At the Boltzmann equation in PET-OMat, on a structure that the potential relaxed and DFT didn't level, cadmium ferrite (CdFe2O4) (Fd-3m, No. 227) (temperature: 300) shows a mean lattice thermal conductivity κL at 300 K (BTE, machine learning potential) of 9.48 W m⁻¹ K⁻¹, a largest eigenvalue of the κl tensor at 300 K (MLIP + BTE) of 9.48 W m⁻¹ K⁻¹, a lowest directional lattice thermal conductivity at 300 K from the Boltzmann transport equation with a machine-learning interatomic potential of 9.48 W m⁻¹ K⁻¹, a MLIP-based Boltzmann-transport lattice thermal conductivity anisotropy (highest/lowest direction) at 300 K of 1.00, a directionally averaged lattice thermal conductivity κL of the isotopically pure crystal at 300 K from the phonon BTE with an ML potential of 9.58 W m⁻¹ K⁻¹ and a MLIP-BTE average phonon linewidth normalized by frequency at 300 K of 2.30 %. According to r²SCAN, NiVO4 (C2/m) has a Λ50 at 300 K (phonon BTE, r2SCAN) of 43.5 nm and a τ_4ph⁻¹/τ_tot⁻¹ for heat-carrying modes (r2SCAN-BTE, T = 300 K) of 7.8 %. According to r2SCAN+rVV10, MgZn3Te4 (I-42m, No. 121) has a volume per atom of 29.4 Å³ per atom. At the r2SCAN, with independent particles level, ScTi3N4 (Cmmm) shows a 193 nm k value of the film of 1.89 and a real part of the film's complex refractive index at 193 nm of 2.35. At the r²SCAN level, the (011) surface of VO2(M1) (P21/c) shows a work function of 5.76 eV. In the lab, VO2 (P21/c) shows a work function of 4.81 eV. At the AMSET without the carriers' screening of phonons (r2SCAN's bands fitted to HSE06's, with spin-orbit coupling) level, γ-germanium telluride (Pnma, No. 62) shows an n-type Seebeck coefficient S (10¹⁹ cm⁻³, 600 K, AMSET) of -282 μV K⁻¹ and a 1/τ_POP (electrons, pure crystal, 600 K) of 36.2 per ps. According to r²SCAN, Ru3IrO8 (Immm, No. 71) has a volume per atom of 10.5 Å³ per atom. At the r²SCAN level, Sb3Te2 (R-3m, No. 166) shows a spectral width of the hyperbolic region of 0.00 eV, a CIELAB chroma of 2, a CIE L* of 90, a CIE a* of -1, a CIELAB yellow-blue coordinate b* of -1 and a lowest of the three principal plasma energies of 4.95 eV. At the r²SCAN level, the (1 0 5) HoPt4 surface (Imma, No. 74) shows a work function of 4.68 eV. According to AMSET without the carriers' screening of phonons (r2SCAN's bands fitted to HSE06's, without spin-orbit coupling), Bi2In4Se9 (P-3c1, No. 165) (temperature: 300, bands: hse06, carriers: electrons, doping: 19) has an AMSET electron drift mobility at T = 300 K of 157 cm²/Vs, an AMSET-calculated n-type mobility at 300 K along the axis with the second-highest mobility of 206 cm²/Vs, a relative contribution of polar optical phonons to electron scattering in the pure crystal at 300 K of 99 %, a 1/τ_POP (electrons, pure crystal, 300 K) of 49.1 per ps, an electron mobility at n = 10¹⁹ cm⁻³ and 300 K (AMSET) of 111 cm²/Vs and an AMSET n-type conductivity at 300 K for n = 10¹⁹ cm⁻³ of 178 S/cm. At the r2SCAN+rVV10 level, the (2 1 1) Sc3AuO surface (I4/mcm, No. 140) shows a specific surface energy of 1.82 J/m2. At the r²SCAN level, LaSc2S4 (Pnma) shows an avg. imaginary dielectric constant from band-to-band transitions (800–2500 nm) of 6.2, a spectrally averaged (700–1350 nm) volume-normalised absorption of a small nanosphere in water of 11.8 μm² per μm³ and a spectrally averaged (400–700 nm) volume-normalised absorption of a small nanosphere in water of 3.8 μm² per μm³. According to r2SCAN+rVV10, the (1 1 -1) C6O2N4F6 surface (P2_1/c, No. 14) has a specific surface energy of 0.12 J/m2. According to r²SCAN, Sc2BiSe (I4_1/amd, No. 141) has an avg. imaginary dielectric constant from band-to-band transitions (800–2500 nm) of 8.9, a spectrally averaged (700–1350 nm) volume-normalised absorption of a small nanosphere in water of 10.4 μm² per μm³ and a spectrally averaged (400–700 nm) volume-normalised absorption of a small nanosphere in water of 14.1 μm² per μm³. According to TASK, SrMg2Sb2 (P-3m1, No. 164) has a calculated min. direct gap minus Eg (TASK mGGA) of 0.97 eV. According to GLLB-SC, Cu2MoSe4 (I-42m, No. 121) has a calculated Eg (GLLB-SC) of 1.38 eV.